According to one-shot HSE06 on r2SCAN+rVV10 orbitals and geometries, a substrate-free HfO2 film with a thickness of 8 cation layers, cut parallel to the (111) plane of the polar Pca21 crystal (polar axis c, with 4 × (O replaced by 2 F) on each face per 45 Å² cell) (remark: not checked against measurements) has a parent bulk phase energy with the monoclinic (P21/c) bulk set to zero of 71.9 meV per cation and a ΔIP vs. bare film (bulk VBM reference, mean of both surfaces) of 1.58 eV.